Q: What does r²SCAN+rVV10 give for non-crystalline Ta15.9Ti9.5La6.3O68.3 (remark: a learned potential made the glass)?
A: The ion-clamped dielectric constant is 4.63 and the total static dielectric constant is 25.2.

Task: estimate the r²SCAN+rVV10 result for non-crystalline GeAsSe (atomic ratio Ge:As:Se = 46:18:36) (remark: a learned potential made the glass).
Answer: ion-clamped dielectric constant 12.9 and total static dielectric constant 22.6

Q: What does r²SCAN+rVV10 give for non-crystalline Hf31.6Y2O66.3 (remark: a learned potential made the glass)?
A: The ion-clamped dielectric constant is 4.37 and the total static dielectric constant is 19.3.

Task: estimate the r²SCAN+rVV10 result for amorphous Si63Ti25B12 oxide (remark: a learned potential made the glass).
Answer: ion-clamped dielectric constant 2.57 and total static dielectric constant 5.20

Task: estimate the r²SCAN+rVV10 result for non-crystalline SiAsTe (atomic ratio Si:As:Te = 23:17:60) (remark: a learned potential made the glass).
Answer: ion-clamped dielectric constant 11.0 and total static dielectric constant 16.4

Task: estimate the r²SCAN+rVV10 result for non-crystalline Al23Si14.1O62.8 (remark: a learned potential made the glass).
Answer: ion-clamped dielectric constant 2.56 and total static dielectric constant 6.57

Q: What does r²SCAN+rVV10 give for amorphous Al73Si22Ba5 oxide (remark: a learned potential made the glass)?
A: The ion-clamped dielectric constant is 2.66 and the total static dielectric constant is 8.10.

Q: What does r²SCAN+rVV10 give for non-crystalline AsSe (atomic ratio As:Se = 45:55) (remark: a learned potential made the glass)?
A: The ion-clamped dielectric constant is 8.81 and the total static dielectric constant is 13.3.

Q: What does r²SCAN+rVV10 give for amorphous Hf59Si23Y18 oxide (remark: a learned potential made the glass)?
A: The ion-clamped dielectric constant is 3.75 and the total static dielectric constant is 15.2.

Task: estimate the r²SCAN+rVV10 result for non-crystalline Al18.6Si9.1Zr8.7O63.6 (remark: a learned potential made the glass).
Answer: ion-clamped dielectric constant 3.10 and total static dielectric constant 9.60

Task: estimate the r²SCAN+rVV10 result for amorphous As28Ge23Se32S17 (remark: a learned potential made the glass).
Answer: ion-clamped dielectric constant 7.54 and total static dielectric constant 10.6

Q: What does r²SCAN+rVV10 give for non-crystalline Al26La14O60 (remark: a learned potential made the glass)?
A: The ion-clamped dielectric constant is 3.41 and the total static dielectric constant is 16.5.

Task: estimate the r²SCAN+rVV10 result for non-crystalline Al22.4B13.8Si3.1O60.6 (remark: a learned potential made the glass).
Answer: ion-clamped dielectric constant 2.57 and total static dielectric constant 6.77

Task: estimate the r²SCAN+rVV10 result for non-crystalline Si13.8B13Al10.4O62.8 (remark: a learned potential made the glass).
Answer: ion-clamped dielectric constant 2.24 and total static dielectric constant 4.61

Q: What does r²SCAN+rVV10 give for non-crystalline GeAsSe (atomic ratio Ge:As:Se = 30:21:49) (remark: a learned potential made the glass)?
A: The ion-clamped dielectric constant is 9.29 and the total static dielectric constant is 13.0.

Q: What does r²SCAN+rVV10 give for non-crystalline Ta26.1Al1.8Zr1.5O70.7 (remark: a learned potential made the glass)?
A: The ion-clamped dielectric constant is 4.27 and the total static dielectric constant is 21.0.

Task: estimate the r²SCAN+rVV10 result for non-crystalline In25.6Sn12O62.4 (remark: a learned potential made the glass).
Answer: ion-clamped dielectric constant 4.44 and total static dielectric constant 15.7

Task: estimate the r²SCAN+rVV10 result for non-crystalline GeSiSbSe (atomic ratio Ge:Si:Sb:Se = 13:20:25:42) (remark: a learned potential made the glass).
Answer: ion-clamped dielectric constant 9.65 and total static dielectric constant 12.8

Q: What does r²SCAN+rVV10 give for non-crystalline SiN:H (43.4 at.% Si, 51.9 at.% N and 4.7 at.% H, 2.8 g/cm3) (remark: a learned potential made the glass)?
A: The ion-clamped dielectric constant is 4.58 and the total static dielectric constant is 9.02.

Q: What does r²SCAN+rVV10 give for non-crystalline Ga37.1Mg3.7O59.3 (remark: a learned potential made the glass)?
A: The ion-clamped dielectric constant is 3.49 and the total static dielectric constant is 11.0.

Task: estimate the r²SCAN+rVV10 result for non-crystalline Si27.8La7.9Al5.8O23.4N35.1 (remark: a learned potential made the glass).
Answer: ion-clamped dielectric constant 3.88 and total static dielectric constant 12.4

Task: estimate the r²SCAN+rVV10 result for non-crystalline Ti16Ta8.3Zr7.7O68.1 (remark: a learned potential made the glass).
Answer: ion-clamped dielectric constant 5.03 and total static dielectric constant 24.0

Q: What does r²SCAN+rVV10 give for amorphous Si77Ca23 oxynitride with 18% N (remark: a learned potential made the glass)?
A: The ion-clamped dielectric constant is 2.67 and the total static dielectric constant is 7.11.

Q: What does r²SCAN+rVV10 give for non-crystalline Si39.3Mg3O10.4N47.4 (remark: a learned potential made the glass)?
A: The ion-clamped dielectric constant is 3.77 and the total static dielectric constant is 8.31.